Calculations on an O atom (bonded to 1 In and 2 Ga; 3.59 Å from the defect) at interstitial H (charge -1; as a hydroxyl; nearest metals Ga at 2.3 Å, Ga at 2.8 Å, In at 3.3 Å, In at 3.3 Å and In at 3.6 Å) in melt-quenched amorphous InGaZnO₄ (quench rate 270 K/ps) with HSE06 on r²SCAN geometries (remark: such values missed their lab check; a learned potential made the glass; metals trap two of the electrons, and in HSE06 such forms are almost never as stable as charge +1) yield a quadrupole coupling C_Q of ¹⁷O of 4.84 MHz.